Computed values

MgPt2Ni [Cmmm], +2.25% shear, axes [010] and [100] / r2SCAN / ⟨dNN⟩ 2.652 Å / shortest bond length from Mg to its first coordination sphere 2.652 Å / d_max from Mg to its first coordination shell 2.821 Å
Rb2YGaBr6 [R-3], using the Rb2ScGaBr6 cell parameters / r2SCAN / ⟨dNN⟩ 2.908 Å / Y-site bond length averaged over the 6 nearest neighbours 2.768 Å
ZrNiCuZn [F-43m], on the lattice of TiNiCuZn / r2SCAN / ⟨dNN⟩ 2.544 Å / Zr-site bond length averaged over the 8 nearest neighbours 2.544 Å
Ag3Pd [Pm-3m], using the Ag3Cu cell parameters / r2SCAN / ⟨dNN⟩ 2.821 Å / Pd-site bond length averaged over the 12 nearest neighbours 2.821 Å